First-principles data

At the rev-vdW-DF2 level, the band of the C-C stretch of CH3 bonded to C (2 modes per cell) at the reacting site before the step ZnEt* → Zn* + Et* (earlier: ZnEt2 dissociates at its bond to Et) on bare Ru(0001) surface (1.0 nm² per periodic cell) shows an average bond length for the stretching mode of 1.535 Å.
At the rev-vdW-DF2 level, the band of the C-H stretch of CH3 bonded to N (mixed with the symmetric C-H stretch of CH3 bonded to N; the lower in wavenumber of 2 such; one mode per cell) at the reacting site after the step Zr-O-H* + Hf(NMe2)4 → Zr-O-Hf(NMe2)3* + HNMe2 (earlier: ZrCl4 binds at O-H and loses Cl as HCl, then H2O replaces the grafted group's Cl with OH, releasing HCl (three times)) on α-cristobalite SiO2(101) with 4.9 single silanols per nm² (1.6 nm² cell) (remark: the product may have lower forms) shows an average bond length for the stretching mode of 1.112 Å.
At the rev-vdW-DF2 level, the band of the symmetric Si-H stretch of SiH2 bonded to two Ge (one mode per cell) at the reacting site before the step SiH2* → SiH* + H* (bridging neighbouring atoms of two dimers in one row (Ge and Ge)) on otherwise pristine 2×1-reconstructed silicon (001) surface (2.4 nm² per periodic cell) shows an average bond length for the stretching mode of 1.503 Å.
According to rev-vdW-DF2, the band of the Si-Cl stretch of Cl bonded to Si (mixed with the symmetric Mo-Si stretch of Si bonded to Cl and three Mo; one mode per cell) at the reacting site before the step SiH2Cl* → SiH2* + Cl* (earlier: SiH2Cl2 dissociates at its bond to Cl) on bare Mo(110) surface (1.1 nm² per periodic cell) has an average bond length for the stretching mode of 2.073 Å.